Calculated properties

RPBE//r²SCAN+rVV10 predicts that the reaction B-O-H* + Ti(OMe)4 → B-O-Ti(OMe)3* + MeOH (next cycle's ligand exchange; following O-H* + BCl3 → O-BCl2* + HCl and then O-BCl2* + H2O → O-BCl(OH)* + HCl and then O-BCl(OH)* + H2O → O-B(OH)2* + HCl; the grafted B is bonded to one O of the surface) on α-cristobalite SiO2(101) with a single-silanol density of 4.9 nm⁻² (in-plane supercell area of 1.63 nm²) (remark: not checked against measurements) has a reactant adsorption energy (negative if bound) of 0.24 eV, a reaction energy from separated reactants to separated products of 0.37 eV, a net energy change for adsorption plus surface reaction, starting from separated reactants and excluding product desorption of 0.58 eV and an energy change on desorption of the product molecule (adsorbed → gas) of -0.20 eV.